Computed values

With GGA-PBEsol, we obtain for NiCuAl2 (P4/mmm) (+2% biaxial strain in the (001) plane) (remark: doubtful) a mean in-plane stress σ∥ (positive = tensile) of 3.477 GPa.
With r2SCAN+D3(BJ), we obtain for C8H14O4 (P1) ((010) in-plane biaxial strain of +1%) a mean in-plane stress σ∥ (positive = tensile) of 0.146 GPa.
With GGA-PBEsol, we obtain for Sn2CoCu4Ag (Pmm2) ((010) in-plane biaxial strain of -2%) a mean in-plane stress σ∥ (positive = tensile) of -3.763 GPa.
With r²SCAN, we obtain for Ru2FeAl (Fm-3m) (-0.8% biaxial strain in the (110) plane) (remark: not the ground state) a mean in-plane stress σ∥ (positive = tensile) of -3.986 GPa.
Calculations on NaCl (R3m) (-1.5% biaxial strain in the (11-20) plane) with PET-OMat-S+D3(BJ) (machine-learned potential) yield a mean in-plane stress σ∥ (positive = tensile) of 0.031 GPa.
Calculations on barium orthosilicate (P2_1/m) ((100) in-plane biaxial strain of -3.6%) with GGA-PBEsol yield a mean in-plane stress σ∥ (positive = tensile) of -3.355 GPa.
With r²SCAN, we obtain for La2MgGeO6 (R-3) ((0001) in-plane biaxial strain of -3%) a mean in-plane stress σ∥ (positive = tensile) of -11.95 GPa.
With DFT-LDA, we obtain for Pd5Co3 (P4/mmm) ((001) in-plane biaxial strain of -3%) a mean in-plane stress σ∥ (positive = tensile) of -10.36 GPa.
Calculations on NiCo2Fe (I-4m2) ((001) in-plane biaxial strain of +0.8%) with r²SCAN yield a mean in-plane stress σ∥ (positive = tensile) of 0.865 GPa.
With HSE, we obtain for zeta′-SnAu5 ((0001) in-plane biaxial strain of -3%) a mean in-plane stress σ∥ (positive = tensile) of -7.147 GPa.
With GGA-PBEsol, we obtain for WFe2Ni (P4/mmm) (+1.6% biaxial strain in the (001) plane, other dimensions held) a mean in-plane stress σ∥ (positive = tensile) of 9.042 GPa.
With r2SCAN+rVV10, we obtain for C4H16B5NO11 (P1) ((001) in-plane biaxial strain of +0.75%) a mean in-plane stress σ∥ (positive = tensile) of 0.220 GPa.
Calculations on YbKBr3 (Pm-3m) ((111) in-plane biaxial strain of +1.5%) with GGA-PBEsol (remark: 4f levels left out) yield a mean in-plane stress σ∥ (positive = tensile) of 0.455 GPa.
With HISS, we obtain for Cu3Ni2 (Immm) (under biaxial strain of +2% in the (100) plane, other dimensions fixed) a mean in-plane stress σ∥ (positive = tensile) of 4.426 GPa.
With r²SCAN, we obtain for InAlGa6SrBa (Imm2) (under biaxial strain of +2% in the (010) plane, other dimensions fixed) a mean in-plane stress σ∥ (positive = tensile) of 2.221 GPa.
With PET-OMAD-S+D3(BJ) (machine-learned potential), we obtain for carbon ditelluride (Pbcn) ((001) in-plane biaxial strain of +2.4%) a mean in-plane stress σ∥ (positive = tensile) of 0.636 GPa.
Calculations on Ga4Au3NiCa2 (P-4m2) ((100) in-plane biaxial strain of +3.6%) with r2SCAN+rVV10 yield a mean in-plane stress σ∥ (positive = tensile) of 3.042 GPa.
With r²SCAN, we obtain for CoVGe (Pnma) ((001) in-plane biaxial strain of -1.6%) a mean in-plane stress σ∥ (positive = tensile) of -5.544 GPa.
Calculations on carbonyl sulfide (R3m) ((10-10) in-plane biaxial strain of +2%) with rev-vdW-DF2 yield a mean in-plane stress σ∥ (positive = tensile) of 0.366 GPa.
Calculations on Rh8RuOs (P2/m) ((100) in-plane biaxial strain of -2%) with r²SCAN yield a mean in-plane stress σ∥ (positive = tensile) of -14.40 GPa.
With r²SCAN, we obtain for Zn3Hf5 (P4/mmm) (under biaxial strain of -3% in the (001) plane, other dimensions fixed) a mean in-plane stress σ∥ (positive = tensile) of -8.956 GPa.
With GGA-PBEsol, we obtain for Sn6TeSe (Pmm2) ((010) in-plane biaxial strain of -1.6%) a mean in-plane stress σ∥ (positive = tensile) of -2.401 GPa.
Calculations on Ni2GeSi (P4/nmm) ((001) in-plane biaxial strain of -1.5%) with GGA-PBEsol yield a mean in-plane stress σ∥ (positive = tensile) of -4.588 GPa.
With optB88-vdW, we obtain for Sb2InSn (P4/mmm) (under biaxial strain of -3% in the (001) plane, other dimensions fixed) a mean in-plane stress σ∥ (positive = tensile) of -4.477 GPa.
With r²SCAN, we obtain for magnesium orthotitanate (Imma) (under biaxial strain of -2.4% in the (010) plane, other dimensions fixed) a mean in-plane stress σ∥ (positive = tensile) of -9.550 GPa.
Calculations on RhV7 (I4/mmm) (under biaxial strain of -3% in the (001) plane, other dimensions fixed) with r²SCAN yield a mean in-plane stress σ∥ (positive = tensile) of -17.07 GPa.
With GGA-PBEsol, we obtain for Ba6MoWO12 (R-3) (+2% biaxial strain in the (10-10) plane, other dimensions held) a mean in-plane stress σ∥ (positive = tensile) of 3.545 GPa.
Calculations on PtCo2 (P-3m1) ((0001) in-plane biaxial strain of +2%) with WC yield a mean in-plane stress σ∥ (positive = tensile) of 8.767 GPa.
Calculations on Ga2In2SeTe3 (R3m) ((0001) in-plane biaxial strain of -1.2%) with r²SCAN yield a mean in-plane stress σ∥ (positive = tensile) of -0.943 GPa.
With r²SCAN, we obtain for AgCo (R-3m) ((0001) in-plane biaxial strain of -0.8%) a mean in-plane stress σ∥ (positive = tensile) of -2.913 GPa.
Calculations on SnBa6O8 (Fm-3m) ((001) in-plane biaxial strain of +3%) with r²SCAN yield a mean in-plane stress σ∥ (positive = tensile) of 3.733 GPa.
Calculations on Ni2Ag2In5Bi (P3m1) (-3% biaxial strain in the (0001) plane) with r²SCAN yield a mean in-plane stress σ∥ (positive = tensile) of -2.846 GPa.